Simulation summary

TaSn2 (Fddd, No. 70)
functional: DFT-PBEsol
average DOS within approximately ±0.4 eV of the Fermi level: 0.505 states/eV per atom